compound & case & theory & CBM effective mass [m_e] \\
\hline
3R-tungsten disulfide & 2D form, 2 monolayers & DFT (LDA) & 0.63 \\